First-principles data

α-cristobalite SiO2(101) with a single-silanol density of 4.9 nm⁻², band of the O-H stretch of OH bonded to Hf (the 3rd highest in wavenumber of 3 such; one mode per cell) at the reacting site before the step Hf-O-H* + GaMe3 → Hf-O-GaMe2* + CH4 (earlier: HfCl4 binds at O-H and loses Cl as HCl, then H2O replaces the grafted group's Cl with OH, releasing HCl (three times)), 1.6 nm² cell by PBEsol (remark: not checked against measurements) → absolute IR intensity A per cell (E-field perpendicular to the surface) 23 km/mol